When a substrate-free HfO₂ film 6 cation layers thick, cut parallel to the (010) plane of the antipolar Pbca crystal (-1.5% biaxially strained bare slab, indexed to a 10.0 × 5.2 × 5.0 Å cell) is calculated with r2SCAN+rVV10 (remark: not checked against measurements), the interlayer spacing between cation layers 1 and 2 (numbered from the surface, averaged over both faces) is 2.588 Å, the interlayer spacing between cation layers 2 and 3 (numbered from the surface, averaged over both faces) is 2.652 Å and the interlayer spacing between cation layers 3 and 4 (numbered from the surface, averaged over both faces) is 2.630 Å.